First-principles data

When an ordered monolayer of the alcohol C12H26O (R-OH → RO* + ½ H2, R = dodecyl) on pristine W(110) (4.72 molecules per nm², 1 per cell) is calculated with optB88-vdW on rev-vdW-DF2 geometries (remark: this kind of calculation missed its lab check; such changes were mostly too negative; noisy by about 0.05 eV), the work-function modification Δϕ due to the coating is -2.36 eV. When an ordered monolayer of the amine C6H7N (R-NH2 → RNH2*, R = phenyl) on bare (100) surface of TiN (3.74 molecules per nm², 1 per cell) is calculated with BEEF-vdW on rev-vdW-DF2 geometries (remark: this kind of calculation missed its lab check; such changes were mostly too negative), the work-function modification Δϕ due to the coating is -0.99 eV. When an ordered monolayer of the thiol C18H38S (R-SH → RS* + H*, R = octadecyl, H* on a surface anion) on bare monoclinic ZrO2(-111) (4.51 molecules per nm², 2 per cell) is calculated with rev-vdW-DF2 (remark: this kind of calculation missed its lab check; such changes were mostly too negative; protons moved, so the layer isn't quite the equation's product), the ΔWF upon coating (vacuum-level offset, band bending not included) is -0.54 eV. We ran optB88-vdW on rev-vdW-DF2 geometries on an ordered monolayer of the phosphonic acid C12H27O3P (R-PO(OH)2 → RPO3* + H2, R = dodecyl) on pristine Mo(110) (4.77 molecules per nm², 1 per cell) (remark: this kind of calculation missed its lab check; such changes were mostly too negative; noisy by about 0.05 eV) and found that its work-function modification Δϕ due to the coating is -1.25 eV. When an ordered monolayer of the alkene C13H26 (Si-H* + R-CH=CH2 → Si-CH2CH2R*, R = undecyl) on hydrogen-terminated silicon (111) surface with a single hydrogen atom on every outermost silicon atom (3.91 molecules per nm², 2 per cell) is calculated with BEEF-vdW on rev-vdW-DF2 geometries (remark: this kind of calculation missed its lab check; such changes were mostly too negative), the ΔWF upon coating (vacuum-level offset, band bending not included) is -0.66 eV. We ran r2SCAN+rVV10 on rev-vdW-DF2 geometries on an ordered monolayer of the phosphonic acid C8H19O3P (R-PO(OH)2 → RPO3H* + ½ H2, R = octyl) on pristine Cu(111) (5.21 molecules per nm², 2 per cell) (remark: this kind of calculation missed its lab check; such changes were mostly too negative) and found that its work-function modification Δϕ due to the coating is -1.33 eV. We ran r2SCAN+rVV10 on rev-vdW-DF2 geometries on an ordered monolayer of the phosphonic acid C8H19O3P (R-PO(OH)2 → RPO3H* + ½ H2, R = octyl) on pristine Ag(111) (4.63 molecules per nm², 1 per cell) (remark: this kind of calculation missed its lab check; such changes were mostly too negative) and found that its work-function modification Δϕ due to the coating is -0.72 eV. We ran BEEF-vdW on rev-vdW-DF2 geometries on an ordered monolayer of the silanetriol C10H7F17O3Si (O-H* + R-Si(OH)3 → O-Si(OH)2R* + H2O, R = 1H,1H,2H,2H-perfluorodecyl) on α-SiO2(0001) (quartz) bearing 9.7 geminal Si-OH groups per nm² (2.44 molecules per nm², 1 per cell) (remark: this kind of calculation missed its lab check; such changes were mostly too negative; the silanes aren't cross-linked) and found that its ΔWF upon coating (vacuum-level offset, band bending not included) is 0.87 eV. When an ordered monolayer of the carboxylic acid C13H23F3O2 (R-COOH → RCOO* + H*, R = 12,12,12-trifluorododecyl, H* on a surface anion) on bare Cu2O(111) (3.23 molecules per nm², 1 per cell) is calculated with r2SCAN+rVV10 on rev-vdW-DF2 geometries (remark: this kind of calculation missed its lab check; such changes were mostly too negative; a non-stoichiometric surface may be more stable; protons moved, so the layer isn't quite the equation's product; includes a rearrangement of the surface), the ΔWF upon coating (vacuum-level offset, band bending not included) is -0.57 eV. When an ordered monolayer of the phosphonic acid C12H11O3P (R-PO(OH)2 → RPO3H* + H*, R = biphenyl-4-yl, H* on a surface anion) on adsorbate-free monoclinic HfO2(001) surface (2.53 molecules per nm², 2 per cell) is calculated with BEEF-vdW on rev-vdW-DF2 geometries (remark: this kind of calculation missed its lab check; such changes were mostly too negative; protons moved, so the layer isn't quite the equation's product; includes a rearrangement of the surface), the ΔWF upon coating (vacuum-level offset, band bending not included) is -0.88 eV. We ran optB88-vdW on rev-vdW-DF2 geometries on an ordered monolayer of the aminosilane C22H49NSi (O-H* + R-SiMe2(NMe2) → O-SiMe2R* + HNMe2, R = octadecyl) on 4H-SiC(0001), with one OH on each top Si atom (2.44 molecules per nm², 1 per cell) (remark: this kind of calculation missed its lab check; on the hexagonally stacked one of this polytype's two terraces; such changes were mostly too negative) and found that its ΔWF upon coating (vacuum-level offset, band bending not included) is -0.18 eV. We ran BEEF-vdW on rev-vdW-DF2 geometries on an ordered monolayer of the alkyne C6H10 (R-C≡CH → RCC* + ½ H2, R = butyl) on pristine Ru(0001) (5.29 molecules per nm², 1 per cell) (remark: this kind of calculation missed its lab check; such changes were mostly too negative) and found that its work-function modification Δϕ due to the coating is -1.35 eV. When an ordered monolayer of the thiol C18H38S (R-SH → RS* + ½ H2, R = octadecyl) on pristine Ir(111) (4.49 molecules per nm², 2 per cell) is calculated with rev-vdW-DF2 (remark: this kind of calculation missed its lab check; such changes were mostly too negative), the work-function modification Δϕ due to the coating is -2.12 eV. We ran BEEF-vdW on rev-vdW-DF2 geometries on an ordered monolayer of the thiol C12H26S (R-SH → RS* + H*, R = dodecyl, H* on a surface anion) on bare rutile SnO2(110) (4.66 molecules per nm², 2 per cell) (remark: this kind of calculation missed its lab check; sensitive to the slab's thickness; such changes were mostly too negative; the slab's gap closes, so charge may pass between its sides) and found that its ΔWF upon coating (vacuum-level offset, band bending not included) is -2.34 eV. When an ordered monolayer of the alcohol C18H38O (R-OH → RO* + H*, R = octadecyl, H* on a surface anion) on bare anatase TiO2(101) (3.45 molecules per nm², 2 per cell) is calculated with optB88-vdW on rev-vdW-DF2 geometries (remark: this kind of calculation missed its lab check; such changes were mostly too negative; protons moved, so the layer isn't quite the equation's product), the ΔWF upon coating (vacuum-level offset, band bending not included) is -1.72 eV. We ran r2SCAN+rVV10 on rev-vdW-DF2 geometries on an ordered monolayer of the aminosilane C12H29NSi (O-H* + R-SiMe2(NMe2) → O-SiMe2R* + HNMe2, R = octyl) on hydroxylated α-Al2O3(0001), with 15.3 bridging OH per nm² (2.04 molecules per nm², 2 per cell) (remark: this kind of calculation missed its lab check; such changes were mostly too negative) and found that its ΔWF upon coating (vacuum-level offset, band bending not included) is 0.64 eV.